{"formula": "tetragonal HfTiNbGa", "sg": "P4mm", "case": "same cell size and shape as HfTiNbSn", "xc": "DFT (PBEsol)", "elastic constant C13 [GPa]": 70.86, "elastic constant C33 [GPa]": 131.2, "elastic constant C44 [GPa]": 50.31, "Poisson's ratio from the Hill-averaged bulk and shear moduli": 0.323, "longitudinal acoustic velocity (polycrystalline average) [km/s]": 4.023, "transverse acoustic velocity vT in polycrystalline form [km/s]": 2.059}
{"formula": "trigonal Sc6O6SeS2", "sg": "P-31m", "xc": "r2SCAN meta-GGA", "elastic constant C13 [GPa]": 94.54, "elastic constant C33 [GPa]": 247.4, "elastic constant C44 [GPa]": 93.80, "Poisson's ratio from the Hill-averaged bulk and shear moduli": 0.271, "longitudinal acoustic velocity (polycrystalline average) [km/s]": 7.832, "transverse acoustic velocity vT in polycrystalline form [km/s]": 4.388}
{"formula": "Mn4GeTe5", "sg": "R-3m", "xc": "r2SCAN meta-GGA", "remark": "not the ground state", "elastic constant C13 [GPa]": 36.72, "elastic constant C33 [GPa]": 94.53, "elastic constant C44 [GPa]": 35.53, "largest atomic spin magnetic moment [μB]": 4.710, "Poisson's ratio from the Hill-averaged bulk and shear moduli": 0.258, "longitudinal acoustic velocity (polycrystalline average) [km/s]": 4.031}
{"formula": "hexagonal NaCaLuH6", "sg": "P-6", "xc": "DFT (PBEsol)", "elastic constant C13 [GPa]": 24.29, "elastic constant C33 [GPa]": 136.0, "elastic constant C44 [GPa]": 40.06, "Poisson's ratio from the Hill-averaged bulk and shear moduli": 0.202, "longitudinal acoustic velocity (polycrystalline average) [km/s]": 4.969, "transverse acoustic velocity vT in polycrystalline form [km/s]": 3.038}
{"formula": "rhombohedral Mn2Pd4InP", "sg": "R-3m", "xc": "DFT (PBEsol)", "elastic constant C13 [GPa]": 104.0, "elastic constant C33 [GPa]": 250.1, "elastic constant C44 [GPa]": 26.36, "largest atomic spin magnetic moment [μB]": 3.816, "Poisson's ratio from the Hill-averaged bulk and shear moduli": 0.390, "longitudinal acoustic velocity (polycrystalline average) [km/s]": 4.590}
{"formula": "trigonal MgP2O6", "sg": "P-31m", "xc": "r2SCAN meta-GGA", "elastic constant C13 [GPa]": 55.69, "elastic constant C33 [GPa]": 252.4, "elastic constant C44 [GPa]": 77.70, "Poisson's ratio from the Hill-averaged bulk and shear moduli": 0.229, "longitudinal acoustic velocity (polycrystalline average) [km/s]": 9.553, "transverse acoustic velocity vT in polycrystalline form [km/s]": 5.661}
{"formula": "tetragonal Hf2FeCu", "sg": "P4/mmm", "xc": "HSE06 hybrid DFT", "elastic constant C13 [GPa]": 111.5, "elastic constant C33 [GPa]": 232.5, "elastic constant C44 [GPa]": 85.03, "Poisson's ratio from the Hill-averaged bulk and shear moduli": 0.275, "longitudinal acoustic velocity (polycrystalline average) [km/s]": 4.623, "transverse acoustic velocity vT in polycrystalline form [km/s]": 2.576}
{"formula": "kotulskite (PdTe)", "sg": "P63/mmc", "xc": "r2SCAN meta-GGA", "elastic constant C13 [GPa]": 78.22, "elastic constant C33 [GPa]": 150.1, "elastic constant C44 [GPa]": 15.67, "Poisson's ratio from the Hill-averaged bulk and shear moduli": 0.414, "longitudinal acoustic velocity (polycrystalline average) [km/s]": 3.830, "transverse acoustic velocity vT in polycrystalline form [km/s]": 1.467}
{"formula": "rhombohedral Cs4CdAs2", "sg": "R-3m", "xc": "HSE06 hybrid DFT", "elastic constant C13 [GPa]": 5.71, "elastic constant C33 [GPa]": 27.95, "elastic constant C44 [GPa]": 3.56, "Poisson's ratio from the Hill-averaged bulk and shear moduli": 0.306, "longitudinal acoustic velocity (polycrystalline average) [km/s]": 2.220, "transverse acoustic velocity vT in polycrystalline form [km/s]": 1.174}
{"formula": "MnFeHfSn2", "sg": "I-4m2", "xc": "r2SCAN meta-GGA", "elastic constant C13 [GPa]": 82.02, "elastic constant C33 [GPa]": 140.8, "elastic constant C44 [GPa]": 41.51, "largest atomic spin magnetic moment [μB]": 3.667, "orbital magnetic moment of the most magnetic element [μB]": 0.014, "Poisson's ratio from the Hill-averaged bulk and shear moduli": 0.382}
{"formula": "trigonal RbKNaSb", "sg": "P-3m1", "xc": "DFT (PBEsol)", "elastic constant C13 [GPa]": 6.73, "elastic constant C33 [GPa]": 23.99, "elastic constant C44 [GPa]": 7.86, "Poisson's ratio from the Hill-averaged bulk and shear moduli": 0.233, "longitudinal acoustic velocity (polycrystalline average) [km/s]": 3.026, "transverse acoustic velocity vT in polycrystalline form [km/s]": 1.785}
{"formula": "Rb2LiAuH6", "sg": "I4/mmm", "xc": "r2SCAN meta-GGA", "elastic constant C13 [GPa]": 9.51, "elastic constant C33 [GPa]": 26.62, "elastic constant C44 [GPa]": 12.88, "Poisson's ratio from the Hill-averaged bulk and shear moduli": 0.199, "longitudinal acoustic velocity (polycrystalline average) [km/s]": 2.796, "transverse acoustic velocity vT in polycrystalline form [km/s]": 1.714}
{"formula": "tetragonal IrNi8", "sg": "I4/mmm", "xc": "r2SCAN meta-GGA", "elastic constant C13 [GPa]": 179.0, "elastic constant C33 [GPa]": 323.1, "elastic constant C44 [GPa]": 146.9, "largest atomic spin magnetic moment [μB]": 0.935, "Poisson's ratio from the Hill-averaged bulk and shear moduli": 0.293, "longitudinal acoustic velocity (polycrystalline average) [km/s]": 5.830}
{"formula": "tetragonal Fe5Mn3", "sg": "I4/mmm", "xc": "DFT (PBEsol)", "elastic constant C13 [GPa]": 215.1, "elastic constant C33 [GPa]": 316.6, "elastic constant C44 [GPa]": 170.7, "largest atomic spin magnetic moment [μB]": 2.124, "Poisson's ratio from the Hill-averaged bulk and shear moduli": 0.314, "longitudinal acoustic velocity (polycrystalline average) [km/s]": 6.714}
{"formula": "tetragonal CuAlSe2", "sg": "P42/m", "xc": "DFT (PBEsol)", "elastic constant C13 [GPa]": 3.36, "elastic constant C33 [GPa]": 50.62, "elastic constant C44 [GPa]": 2.54, "Poisson's ratio from the Hill-averaged bulk and shear moduli": 0.301, "longitudinal acoustic velocity (polycrystalline average) [km/s]": 2.309, "transverse acoustic velocity vT in polycrystalline form [km/s]": 1.233}
{"formula": "Ce2CoNiN", "sg": "P4/mmm", "xc": "DFT (PBEsol)", "elastic constant C13 [GPa]": 81.73, "elastic constant C33 [GPa]": 299.4, "elastic constant C44 [GPa]": 9.86, "largest atomic spin magnetic moment [μB]": 0.591, "Poisson's ratio from the Hill-averaged bulk and shear moduli": 0.393}
{"formula": "tetragonal KGaS2", "sg": "I-42d", "xc": "DFT (PBEsol)", "elastic constant C13 [GPa]": 23.43, "elastic constant C33 [GPa]": 27.80, "elastic constant C44 [GPa]": 17.16, "Poisson's ratio from the Hill-averaged bulk and shear moduli": 0.348, "longitudinal acoustic velocity (polycrystalline average) [km/s]": 4.020, "transverse acoustic velocity vT in polycrystalline form [km/s]": 1.938}
{"formula": "ZrS2", "sg": "P63mc", "xc": "rev-vdW-DF2", "elastic constant C13 [GPa]": 9.73, "elastic constant C33 [GPa]": 36.60, "elastic constant C44 [GPa]": 6.69, "Poisson's ratio from the Hill-averaged bulk and shear moduli": 0.253}
{"formula": "tetragonal Fe3MnNi12", "sg": "P4/mmm", "xc": "r2SCAN meta-GGA", "elastic constant C13 [GPa]": 161.4, "elastic constant C33 [GPa]": 291.8, "elastic constant C44 [GPa]": 149.9, "largest atomic spin magnetic moment [μB]": 3.662, "Poisson's ratio from the Hill-averaged bulk and shear moduli": 0.277, "longitudinal acoustic velocity (polycrystalline average) [km/s]": 6.289}
{"formula": "tetragonal HfCr4Zn3", "sg": "P4/mmm", "case": "same cell size and shape as HfCr4Al3", "xc": "r2SCAN meta-GGA", "elastic constant C13 [GPa]": 93.02, "elastic constant C33 [GPa]": 159.9, "elastic constant C44 [GPa]": 94.95, "largest atomic spin magnetic moment [μB]": 3.512, "Poisson's ratio from the Hill-averaged bulk and shear moduli": 0.257, "longitudinal acoustic velocity (polycrystalline average) [km/s]": 5.067}
{"formula": "SnGeSi4N8", "sg": "I-4", "xc": "GFN1-xTB (tight binding)", "elastic constant C13 [GPa]": 126.8, "elastic constant C33 [GPa]": 217.4, "elastic constant C44 [GPa]": 88.35, "Poisson's ratio from the Hill-averaged bulk and shear moduli": 0.310, "Vickers hardness HV from an empirical formula [GPa]": 10.72, "longitudinal acoustic velocity (polycrystalline average) [km/s]": 7.651}
{"formula": "tetragonal BeHgSiSe4", "sg": "I-4", "xc": "DFT (PBEsol)", "elastic constant C13 [GPa]": 37.15, "elastic constant C33 [GPa]": 66.66, "elastic constant C44 [GPa]": 34.47, "Poisson's ratio from the Hill-averaged bulk and shear moduli": 0.268, "longitudinal acoustic velocity (polycrystalline average) [km/s]": 3.694, "transverse acoustic velocity vT in polycrystalline form [km/s]": 2.080}
{"formula": "tetragonal ordered Sn0.5Si0.25Ge0.25O2", "sg": "I-4m2", "xc": "r2SCAN meta-GGA", "elastic constant C13 [GPa]": 146.2, "elastic constant C33 [GPa]": 444.6, "elastic constant C44 [GPa]": 78.08, "Poisson's ratio from the Hill-averaged bulk and shear moduli": 0.318, "longitudinal acoustic velocity (polycrystalline average) [km/s]": 7.549, "transverse acoustic velocity vT in polycrystalline form [km/s]": 3.900}
{"formula": "rhombohedral Pb2GeI6", "sg": "R-3m", "xc": "rVV10", "elastic constant C13 [GPa]": 12.13, "elastic constant C33 [GPa]": 25.44, "elastic constant C44 [GPa]": 8.03, "Poisson's ratio from the Hill-averaged bulk and shear moduli": 0.299}
{"formula": "Co4PtNi", "sg": "P-6m2", "xc": "DFT (PBEsol)", "elastic constant C13 [GPa]": 139.1, "elastic constant C33 [GPa]": 427.7, "elastic constant C44 [GPa]": 94.40, "largest atomic spin magnetic moment [μB]": 1.784, "Poisson's ratio from the Hill-averaged bulk and shear moduli": 0.292, "longitudinal acoustic velocity (polycrystalline average) [km/s]": 5.793}
{"formula": "trigonal Mg4Zn2S3Te3", "sg": "P3m1", "xc": "DFT (PBEsol)", "elastic constant C13 [GPa]": 30.83, "elastic constant C33 [GPa]": 81.35, "elastic constant C44 [GPa]": 13.22, "Poisson's ratio from the Hill-averaged bulk and shear moduli": 0.341, "longitudinal acoustic velocity (polycrystalline average) [km/s]": 4.407, "transverse acoustic velocity vT in polycrystalline form [km/s]": 2.166}
{"formula": "tetragonal MgCo2Sn", "sg": "P4/mmm", "xc": "DFT (PBEsol)", "elastic constant C13 [GPa]": 120.4, "elastic constant C33 [GPa]": 187.1, "elastic constant C44 [GPa]": 99.43, "Poisson's ratio from the Hill-averaged bulk and shear moduli": 0.277, "longitudinal acoustic velocity (polycrystalline average) [km/s]": 5.563, "transverse acoustic velocity vT in polycrystalline form [km/s]": 3.092}
{"formula": "tetragonal Li4TiS4", "sg": "I-42m", "xc": "r2SCAN meta-GGA", "elastic constant C13 [GPa]": 17.37, "elastic constant C33 [GPa]": 33.71, "elastic constant C44 [GPa]": 13.03, "Poisson's ratio from the Hill-averaged bulk and shear moduli": 0.268, "longitudinal acoustic velocity (polycrystalline average) [km/s]": 5.072, "transverse acoustic velocity vT in polycrystalline form [km/s]": 2.854}
{"formula": "tetragonal MnCo2Ni9", "sg": "P4/mmm", "xc": "r2SCAN meta-GGA", "elastic constant C13 [GPa]": 163.3, "elastic constant C33 [GPa]": 299.7, "elastic constant C44 [GPa]": 140.8, "largest atomic spin magnetic moment [μB]": 3.646, "Poisson's ratio from the Hill-averaged bulk and shear moduli": 0.340, "longitudinal acoustic velocity (polycrystalline average) [km/s]": 5.804}
{"formula": "rhombohedral RaSrSTe", "sg": "R3m", "xc": "DFT (PBEsol)", "elastic constant C13 [GPa]": 28.66, "elastic constant C33 [GPa]": 61.60, "elastic constant C44 [GPa]": 30.90, "Poisson's ratio from the Hill-averaged bulk and shear moduli": 0.263, "longitudinal acoustic velocity (polycrystalline average) [km/s]": 3.479, "transverse acoustic velocity vT in polycrystalline form [km/s]": 1.972}
{"formula": "tetragonal Zr2Pd2InBi", "sg": "I-42d", "xc": "r2SCAN meta-GGA", "elastic constant C13 [GPa]": 87.57, "elastic constant C33 [GPa]": 175.1, "elastic constant C44 [GPa]": 58.40, "Poisson's ratio from the Hill-averaged bulk and shear moduli": 0.306, "longitudinal acoustic velocity (polycrystalline average) [km/s]": 4.574, "transverse acoustic velocity vT in polycrystalline form [km/s]": 2.419}
{"formula": "hexagonal MgPtO3", "sg": "P6322", "xc": "DFT (PBEsol)", "elastic constant C13 [GPa]": 65.55, "elastic constant C33 [GPa]": 358.5, "elastic constant C44 [GPa]": 17.80, "Poisson's ratio from the Hill-averaged bulk and shear moduli": 0.350, "longitudinal acoustic velocity (polycrystalline average) [km/s]": 4.685, "transverse acoustic velocity vT in polycrystalline form [km/s]": 2.249}